Computed values

Pb4Sn2S3Se3 (Cm) was studied in BLYP (remark: doubtful: it includes the strain energy of another functional's geometry), where its ΔH_f equals -0.56 eV atom⁻¹.
Within PET-OMat-S+D3(BJ) (machine-learned potential), H6InGaN2F6 (Cm) (-2% biaxial strain in the (001) plane) is found to have an energy relative to the unstrained structure of 1.805 meV per atom and an average in-plane stress (tensile positive) of -1.409 GPa.
C13H12N2O2 (P-1) was studied in DSH, where its calculated VBM–CBM gap equals 5.33 eV.
BaGa2Se4 (Cccm) (+1.5% biaxial strain in the (010) plane) was studied in DFT-HSE06, where its calculated VBM–CBM gap equals 2.83 eV.
Within DFT-PBEsol, MgCdZn2O4 (R3m) is found to have a ΔH_f of -1.64 eV atom⁻¹.
Within r2SCAN+rVV10, Al2Te2S3 (C2/m) (remark: doubtful) is found to have an average electron effective mass of 0.60 m0.
RuSi2 (Pnnm) (on the lattice of CoSi2) was studied in vdW-DF-C09, where its density of electronic states g(E) within roughly 0.4 eV on either side of the Fermi level equals 0.531 states/eV per atom.
Within r2SCAN+D3(BJ), C7H5Br2NO2 (P-1) (+3% uniaxial strain along [001]) is found to have a direction-averaged hole mass m_h (harmonic mean) of 2.988 m0.
Within r2SCAN+D3(BJ), NbSeSH (R3m) (-4.5% uniaxial strain along [11-20]) (remark: doubtful) is found to have an average electron effective mass of 0.68 m0.
Within DFT-r2SCAN, Rh2Pt5 (C2/m) is found to have a minimum first-shell distance around Pt of 2.723 Å and a d_max from Pt to its first coordination shell of 2.812 Å.
Ba2GaNbO6 (Fm-3m) was studied in mTASK (remark: doubtful), where its direction-averaged hole mass m_h (harmonic mean) equals 1.371 m0.
TlSeS (P21/c) was studied in DFT-HSE06, where its average electron effective mass equals 0.79 m0.
ordered MnSe0.2Te0.8 (I-4m2) was studied in MACE-MPA-0 (machine-learned potential) (remark: not the ground state; without LO-TO splitting), where its top zone-centre optical mode equals 188 cm^-1.
Within HSE06+D3, Ga2TeS (R3m) is found to have a calculated E_g^dir of 1.451 eV.
BAl3As2P2 (Pm) was studied in SevenNet-0 (machine-learned potential), where its G_Hill equals 34.46 GPa, its Hill-averaged Young's modulus equals 90.67 GPa, its polycrystalline Poisson's ratio ν (Hill average) equals 0.316, its H_V (empirical estimate) equals 5.204 GPa, its longitudinal sound velocity v_l (polycrystalline) equals 6.277 km s⁻¹ and its polycrystalline shear wave velocity equals 3.258 km s⁻¹.
Au4Li4Ge (I4/mmm) was studied in HSE12s, where its V/N equals 16.5 Å3/atom.